Simulation summary

formula  case  functional  remark  rise in G at 25 °C evaluated between the same two points as the ωB97M-V barrier [kJ/mol]
aqueous cleavage of the Si-O bond of Si(OH)3-OSO2OH (a cluster model of SiO2 in sulfuric acid) by OH⁻  microsolvated by 3 extra waters, 1 mol/L etchant, associative route  B3LYP-D4/C-PCM  this method missed its lab check  55.8
the aqueous cleavage of the Ge-Ge bond of GeH2(GeH3)-GeH3 (a cluster model of germanium) by H3PO4  3 further explicit waters, etchant at 1 mol/L, direct path with no adduct  B3LYP-D4/C-PCM  this method missed its lab check; ωB97M-V's barriers for Ge and SiGe are far above those from measured etch rates  175.3
HF-induced Si–Si bond breaking in water at a SiH(OH)-Si edge position of the H-passivated Si10 cage mimicking Si(100)  microsolvated by 3 extra waters, 1 mol/L etchant, associative route  B3LYP-D4/C-PCM  this method missed its lab check  90.3
aqueous oxidation of the Si-Si bond of Si(SiH3)(CH3)(OH)-SiH3 (a cluster model of silicon with carbon) by peracetic acid  reactants plus 3 explicit H2O, etchant conc. 1 M, multistep oxidative route  B3LYP-D4/C-PCM  this method missed its lab check  100.1
the aqueous cleavage of the Si-Si bond of SiF-Si under the dimer of a nine-atom cage cut from Si(100) and capped with H (a cluster model of silicon) by water  3 further explicit waters, in pure water, direct path with no adduct  B3LYP-D4/C-PCM  this method missed its lab check; a structure keeps a stray imaginary mode; the vibrations don't confirm a saddle; a lower path may exist  110.6
the aqueous cleavage of the Si-O bond of Si(OH)2-O in the ring Si(OH)2O(SiH2O) (a cluster model of strained SiO2) by water  3 further explicit waters, in pure water, associative path  B3LYP-D4/C-PCM  this method missed its lab check  16.9
aqueous cleavage of the Si-N bond of Si(NHSiH3)2F-NHSiH3 (a cluster model of silicon nitride) by water (helped by NH4⁺)  microsolvated by 3 extra waters, 1 mol/L etchant, associative route  B3LYP-D4/C-PCM  this method missed its lab check; ωB97M-V's Si-N barriers are far below those from measured etch rates  82.7
HF-promoted hydrolytic cleavage of the B–F bond in the [B(OH)F2-F]⁻ anion in water  1 M etchant, +3 explicit H2O, dissociative route  B3LYP-D4/C-PCM  this method missed its lab check; rough, as its top isn't a saddle  76.2
neutral Si–O bond hydrolysis in Si(OH)2F–OSi(OH)3 (SiO2 cluster model) in water  associative pathway in pure water, 3 extra explicit H2O  B3LYP-D4/C-PCM  this method missed its lab check  39.9
wet-etch reaction in which liquid water breaks the Si-Si bond of silicon modeled as a SiH2(OH)-SiH2SiH3 cluster  direct mechanism in pure water, no adduct, 3 extra explicit H2O  B3LYP-D4/C-PCM  this method missed its lab check  106.9
wet-etch reaction in which liquid water breaks the Si-Si bond of silicon modeled as a SiH(SiH3)2-SiH3 cluster  direct mechanism in pure water, no adduct, 3 extra explicit H2O  B3LYP-D4/C-PCM  this method missed its lab check  156.3
aqueous scission of the silicon–oxygen bond in Si(OSiH3)2F-OSiH3 (a molecular model for SiO2) by H3PO4 in the presence of H3O⁺  extra explicit H2O: 3, etchant: 1 mol/L, preassociated, mechanism: associative  B3LYP-D4/C-PCM  this method missed its lab check  55.0